Task: estimate the MACE-MPA-0 (machine-learned potential) result for the (110) surface of FeCu8 (No. 139) (10.7-Å-thick slab) (remark: not the ground state).
Answer: surface energy σ 1.34 J/m²

Task: estimate the HSE06 result for a (100) surface slab of Hf2IrSi2 (about 8 Å thick, orientation given in the ordered crystal's axes, with ruthenium in place of the outermost iridium).
Answer: computed electronic band gap 0.00 eV

Task: estimate the HSE06 result for the (110) surface of Gd2Ge2O7 (C2/m) (11.1 Å film).
Answer: E_vac − E_CBM 2.19 eV

Task: estimate the rMS-RPBEl result for N(O) (1-fold site) in BaSrS2O8 (No. 164) (substituted fraction x = 1/24).
Answer: net spin magnetisation per cell 1 μ_B and highest spin moment of any atom 0.526 μ_B

Q: What does SevenNet-l3i5+D3(BJ) (machine-learned potential) give for the (100) surface of RbCl2 (No. 139) (11.2-Å-thick slab)?
A: The surface energy σ is 0.31 J/m².

Q: What does PBEsol give for FeCo2Pd2 (Cm)?
A: The near-Fermi-level density of states (DOS, window half-width ≈ 0.4 eV) is 1.126 states/eV per atom, the spin polarisation in the vicinity of the Fermi level is -64.07 % and the highest spin moment of any atom is 2.738 μ_B.

Q: What does HSE06 give for neutral Va(Pd) in Pd2Au5Ag (No. 55) (32-atom cell, chemical potentials of the pure elements) (remark: doubtful: it includes the strain energy of another functional's geometry)?
A: The formation enthalpy is 1.10 eV.

Q: What does HSE06 give for the (100) surface of Lu2Au2In (No. 127) (7.7-Å-thick slab)?
A: The computed electronic band gap is 0.00 eV.

Q: What does PBEsol give for the (11-20) surface of Mg2Pd3Sn3 (No. 193) (7.9-Å-thick slab)?
A: The electron work function is 4.62 eV.

Q: What does PBEsol+SOC give for neutral Va(Co) in LaCoN3 (No. 2) (30-atom supercell)?
A: The net spin magnetisation per cell is 0.999 μ_B, the highest spin moment of any atom is 0.870 μ_B and the maximum on-site orbital magnetic moment (absolute value) is 0.055 μ_B.

Measurements on bulk AuAl (phase not stated) find a band gap of 0 eV (metallic, no gap).
Q: What does HSEsol give for the (0001) surface of AuAl (No. 193) (7.1-Å-thick slab)?
A: The computed electronic band gap is 0.00 eV.

Q: What does r2SCAN give for neutral Va(V) in Ba2SrV2O8 (No. 166) (26-atom supercell) (remark: doubtful: the cell's symmetry or starting geometry may have kept it from a lower structure)?
A: The net spin magnetisation per cell is 1 μ_B and the highest spin moment of any atom is 0.232 μ_B.